crystal  space group  theory  result
tetragonal MgZr3Co2  P4/mmm  r²SCAN  volume 18 Å3/atom
orthorhombic Sr2PtGa3  Fmmm  r²SCAN  Bader volume averaged over Sr sites 20.1 Å^3; Bader volume averaged over Pt sites 32.7 Å^3; Bader volume averaged over Ga sites 25.9 Å^3
tetragonal ZnGa2Al9  P4/mmm  r²SCAN  calculated E_g 0.0 eV
Eu7H12Cl2  P-6  r²SCAN  magnetic moment per atom 2.3 μB per atom